Calculated properties

crystal; symmetry; case; functional; remark; result
InP; F-43m; uniaxial tension along [100] superimposed on a constant hydrostatic pressure of 4 GPa, other stress components relaxed, stress and strain relative to the hydrostatic state; r2SCAN; past the first instability in r2SCAN; minimum eigenvalue of the acoustic tensor at 25% tensile strain -0.4 GPa
Al3Nb; I4/mmm; D0₂₂, (001)[110] shear, other stress components relaxed; r2SCAN; -; "lowest Christoffel eigenvalue ρv² over all propagation directions at 14% shear strain 50.3 GPa; lowest Christoffel eigenvalue ρv² over all propagation directions at 17.5% shear strain 39.6 GPa"
AlCo; Pm-3m; uniaxial tension along [100] superimposed on a constant hydrostatic pressure of 4 GPa, other stress components relaxed, stress and strain relative to the hydrostatic state; r2SCAN; "run without spin, though a magnetic state lies lower at the highest stress; past the first instability in r2SCAN"; "minimum eigenvalue of the acoustic tensor at 27.5% tensile strain 41.0 GPa; minimum eigenvalue of the acoustic tensor at 30% tensile strain 34.7 GPa; minimum eigenvalue of the acoustic tensor at 35% tensile strain 14.2 GPa; minimum eigenvalue of the acoustic tensor at 55% tensile strain -46.7 GPa"